Simulation summary

* Hf substituting for In near the a-HfO₂/a-In₃GaZn₂O₈ interface, z = 0.8 Å into a-In₃GaZn₂O₈ (z = 0 at interface 2), bonding neighbors: 6 O: TASK (remark: one site in one model; shallow levels aren't counted) stable charge across the gap of amorphous In3GaZn2O8 1 e